First-principles data

According to DFT (r2SCAN), the (112) surface of Mn3Ga2Al2 (space group C2/m) has a H2O adsorption energy ΔE_ads in the molecular state from r2SCAN of -0.38 eV.

According to the study of a defect (r2SCAN+rVV10, against HSE06's band edges), the Sb_Se defect in Sb2Se2S (space group R-3m) has a ΔH_f of the defect at E_F = E_VBM + E_g/2 in its most favorable growth limit of 0.38 eV.

At the DFT (r2SCAN) level, the (100) surface of BaBi3 (space group C2/m) shows a surface energy σ of 0.40 J/m2.

According to DFT (r2SCAN), Sc4CuS2 (space group R-3m) (remark: the magnetic order is undecided) has a magnetization M of 0.04 μB per atom.

At the hybrid DFT (HSE06) level, GdMn3V4O12 (space group Im-3) shows a calculated minimum direct energy gap of 1.54 eV.

According to DFT (r2SCAN), the Si_i defect in NdPdP (space group P63/mmc) (remark: 4f moments left out) has a binding energy of a single interstitial Si atom of -1.46 eV, a relaxation volume of one Si interstitial of 17.4 Å3 and a change in total magnetic moment of the cell on adding one Si atom of 0.00 μ_B.

According to the study of adsorption in BEEF-vdW (on RPBE's structures), the (0001) surface of NiCuSb2 (space group P-3m1) (slab: large) has a BEEF-vdW error estimate for E_ads(Cl) of 0.09 eV, a BEEF-vdW ensemble spread in ΔE_ads(OH) of 0.09 eV and a BEEF-vdW error estimate for the adsorption energy of Cl relative to that of OH of 0.10 eV.

According to HSE06+MBD-FI (on r2SCAN+rVV10's structures), SnH3CPO3 (space group P21/c) (scheme: MBD-FI, parts: layers) has an exfoliation energy E_exf from HSE06 with the MBD-FI dispersion correction of 10.7 meV/Å².

According to r2SCAN+D4, 3R-NbS2 has a modulus of elasticity in shear of 29 GPa and a modulus of elasticity in tension of 72 GPa.

According to hybrid DFT (HSE06), La3Au3Bi4 (space group I-43d) has a calculated minimum direct energy gap of 0.77 eV.

According to r2SCAN+rVV10, TmAgTe2 (space group P-3m1) has a formation energy per atom of -1.04 eV/atom.

At the DFT (r2SCAN) level, Mg2Ag3Zn (space group Cmmm) (no spin) shows an atomic volume of 17.1 Å³/atom.